Calculated properties

formula & space group & system & functional & remark & result \\
\hline
GaSF & P3m1 & at 2 GPa & QSGW & - & computed direct band gap 6.215 eV \\
C7H8O2Te & P-1 & +0.75% uniaxial strain along [010] & r2SCAN+rVV10 & - & computed direct band gap 2.202 eV \\
ordered Hf₀.₇₅Zr₀.₂₅O₂ & No. 115 & - & GW (G0W0@PBE) & - & computed direct band gap 6.079 eV \\
lanthanum yttrium scandium oxide (LaY₄ScO₉) & No. 8 & - & HSE06 & - & computed direct band gap 5.412 eV \\
Sr₂Ag₂PSb & No. 187 & - & HSE12 & doubtful & computed direct band gap 0.455 eV \\
indium gallium phosphide (In₂Ga₅P₇) & No. 160 & - & HSE06 & - & computed direct band gap 1.771 eV \\
AsOF & No. 4 & - & PBEsol+D3(BJ) & - & computed direct band gap 4.331 eV \\
Li₄Ba₂SrCaP₄ & No. 12 & uniaxial strain ∥ [100]: +1.5% & TASK & - & computed direct band gap 2.104 eV \\
SbS₂ & No. 12 & - & HSE06+D3 & - & computed direct band gap 2.243 eV \\
CsLuCl₂Br₂ & No. 160 & at 1 GPa & AM05 & - & computed direct band gap 4.384 eV \\
vacancy-ordered double perovskite cesium tellurium iodide & - & - & DD-r2SCANH & - & computed direct band gap 3.102 eV \\
silane & No. 15 & at 4 GPa & HSE06+D3 & - & computed direct band gap 6.886 eV; median energy of optical transitions 9.656 eV \\